Computed values

- MgMn3Ru3As4 (#187), (10-10) surface plane, top layer Mg, then 2 Ru: r2SCAN meta-GGA work function 4.00 eV
- Ba2IrPtIn4 (Amm2), (001) surface, ending in half a plane of Ba over 2 In and Pt: r2SCAN meta-GGA work function 2.67 eV